Simulation summary

Compound  System  Functional  Remark  Minimum Co–C distance between central atom and ligand [Å]  Maximum centre-to-ligand Co–C distance [Å]  Co–F distance [Å]  EtCp-Co-F angle [degrees]
gaseous Co(EtCp)F⁺  triplet, cation of: (ethylcyclopentadienyl)fluorocobalt  ωB97X-D3(BJ)  a ground state's spin is unsure  2.195  2.217  1.734  137